{"compound": "Ni₉InSb₂", "space_group": "No. 63", "method": "r2SCAN", "net magnetization [μ_B/atom]": 0.0}
{"compound": "CuAlTeS", "space_group": "No. 9", "method": "the study of doping limits (r2SCAN+rVV10, against HSE06's band edges)", "n-type Fermi-level pinning position below the conduction band edge [eV]": 1.41, "p-type dopability limit above the valence band edge [eV]": 0.00}